First-principles data

BaAgZn2Ga (Imm2) by LDA → lowest optical phonon at the zone centre (negative if imaginary) 43.09 cm⁻¹
Ra2SrCaBr8 (C2/m), under uniaxial strain of +3% in the [010] direction, other dimensions fixed by r²SCAN → lowest optical phonon at the zone centre (negative if imaginary) -53.38 cm⁻¹, mean electronic relative permittivity 3.060, long-wavelength refractive index (mean over directions) 1.749
Zn4Pb2Se4TeS (Cm) by r²SCAN → lowest optical phonon at the zone centre (negative if imaginary) 24.41 cm⁻¹
C16 Zr2Ni (I4/mcm) by PET-OMat-S (machine-learned potential) → lowest optical phonon at the zone centre (negative if imaginary) 103.0 cm⁻¹
RbZnP (P6_3/mmc) by GGA-PBEsol → lowest optical phonon at the zone centre (negative if imaginary) 55.67 cm⁻¹
YAuOS (R-3m) by r²SCAN → lowest optical phonon at the zone centre (negative if imaginary) -68.93 cm⁻¹
TaPd (P4/nmm), under biaxial strain of -1.5% in the (001) plane by HSE06 → lowest optical phonon at the zone centre (negative if imaginary) 139.0 cm⁻¹
HgZn2Se3 (Imm2) by PET-OMAD-S+D3(BJ) (machine-learned potential) → lowest optical phonon at the zone centre (negative if imaginary) 30.92 cm⁻¹, mean lattice thermal conductivity at 300 K 2.223 W/(m K), mean lattice thermal conductivity at 300 K with a single isotope of each element 2.244 W/(m K)
Cl (R-3m) by HSE06+D3 → lowest optical phonon at the zone centre (negative if imaginary) 32.61 cm⁻¹
NbRuMo4 (Cmm2) by SevenNet-l3i5 (machine-learned potential) → lowest optical phonon at the zone centre (negative if imaginary) 30.05 cm⁻¹
MgSF (C2/m) by SevenNet-0 (machine-learned potential) → lowest optical phonon at the zone centre (negative if imaginary) 34.03 cm⁻¹
L12 Ni3Fe (Pm-3m), -2% uniaxial strain along [110] by HSE06 → lowest optical phonon at the zone centre (negative if imaginary) 212.2 cm⁻¹
ordered CdSe0.5Te0.5 (I-42d) by GGA-PBEsol → lowest optical phonon at the zone centre (negative if imaginary) 37.02 cm⁻¹
LiCa2PSe (P4/mmm), under biaxial strain of -1.5% in the (001) plane by r²SCAN → lowest optical phonon at the zone centre (negative if imaginary) -79.81 cm⁻¹, mean electronic relative permittivity 6.042, long-wavelength refractive index (mean over directions) 2.458
SrNiSi2 (R3m) by SevenNet-0 (machine-learned potential) → lowest optical phonon at the zone centre (negative if imaginary) 89.14 cm⁻¹
Ta3Cr (P4/mmm), under biaxial strain of -1% in the (100) plane by GGA-PBEsol → lowest optical phonon at the zone centre (negative if imaginary) 95.48 cm⁻¹